- monoclinic HfO$_{2}$ (P2$_{1}$/c), nickel interstitial defect, charge -1, spin 1/2, about C1 symmetry, nucleus: Hf with 7 O at 2.10 to 2.29 Å and 1 Ni at 2.61 Å, 2.61 Å from the atom with the most spin: PBEsol on HSE06 geometries (remark: this charge is never the stable one) Voronoi spin population of the atom 0.062 electrons
- antipolar orthorhombic (Pbca) Hf$_{0.5}$Zr$_{0.5}$O$_{2}$ doped with 6.25 cat.% Ge, ε$_{xx}$ = ε$_{yy}$ = -3% referred to the polar phase's (111) plane, this phase's own lowest-energy orientation, one SQS realization, Hf$_{15}$Zr$_{15}$Ge$_{2}$O$_{64}$: r2SCAN+rVV10 V per cation 32.03 Å3, average in-plane normal stress, (σ$_{1}$ + σ$_{2}$)/2, tension positive -10.5 GPa
- Cl-covered Si(001)-2×1, band of the Ge-Si stretch of Si bonded to three Cl and Ge (mixed with the skeletal bend at Si bonded to three Cl and Ge; symmetric Si-Cl stretch of Cl bonded to Si; one mode per cell) at the reacting site after the step SiCl2(g) + Cl* → SiCl3* (at a surface Ge atom next to Ge), 2.4 nm² cell: DFT-PBEsol (remark: not checked against measurements; the product may have lower forms) surface-normal component of the infrared intensity per cell 0.4 km/mol
- clean Ru(0001), one impact of a neutral 25 eV Ar atom, at normal incidence, aiming point 0.1 Å from the highest Ru atom, line of incidence 0.10 Å from surface Ru and 1.48 Å from Ru at a depth of 2.0 Å, substrate at 0 K, depths relative to the highest substrate atom, positive into the substrate: r2SCAN molecular dynamics (remark: one trajectory, not a mean) E$_{kin}$ of the projectile at 41.8 fs 6.22 eV, E$_{kin}$ of the projectile at 53.3 fs 7.01 eV, E$_{kin}$ of the projectile at 64.5 fs 7.15 eV, E$_{kin}$ of the projectile at 75.5 fs 7.15 eV